First-principles data

## GaAlS3 (space group Cc)
r2SCAN+D4 results
net magnetic moment μ: 0.00 Bohr magnetons per atom

## ThNiSb (space group F-43m, cubic)
r²SCAN results
volume per atom: 23.3 Å3/atom

## TiNb4Ge3 (space group I4/mcm, tetragonal)
r²SCAN results
crystallographic density Dx: 8.07 g cm⁻³
E_coh: 5.84 eV atom⁻¹
density of states at the Fermi level: 0.609 per eV per atom

## defect configuration 344163 of polar orthorhombic HfO2 in charge state +1, formed by removing 1 hafnium and 2 oxygen atoms and introducing 1 aluminum
r²SCAN results
total energy change from the initial state: -0.44 eV

## p-type H–Si2–CH3 compressed by 2% at an areal carrier density of 5×10¹² cm⁻²
LDA (charged gate) results
ΔEg (Stark): -8 meV
VG: -0.576 V
capacitance-equivalent thickness t_CET: 1.79 nm

## MgIr3 (space group Imm2, orthorhombic), (100) surface
RPBE results
RPBE adsorption energy of N: -0.36 eV
RPBE adsorption energy of O: -0.11 eV
RPBE adsorption energy of N relative to that of O: -0.25 eV

## BaAuSi (space group P63/mmc)
GGA-PBE results
volume per atom: 27.5 Å3/atom

## nitratine (nitrate of soda) (space group R-3c, rhombohedral)
r²SCAN results
net magnetic moment μ: 0.00 Bohr magnetons per atom

## CuSbS2 (space group C2/m)
GGA-PBE results
net magnetic moment μ: 0.00 Bohr magnetons per atom

## ZnO doped to 10^15.4 cm⁻³ with lithium and grown at 1000 °C with the anion chemical potential a fraction 1 of the way from the anion-poor to the anion-rich limit
HSE (33% exact exchange) defect energies in mass-action equations results
position of the Fermi level at 300 K: 0.474 eV
log10 of the solubility limit in cm⁻³: 20.06
solute supersaturation Δμ: -1.27 eV

## −2%-strained Pd(100) surface at 368 K under an incident Pd flux of 0.001 ML/s
PBE barriers and bonds in kinetic Monte Carlo results
log₁₀ of the nucleation density in islands/cm²: 12.13
relative exposed seed area (1 ML deposited): 12.7 %

## CsNaWO4 (space group I-4)
HSE06 results
computed band gap Eg: 6.29 eV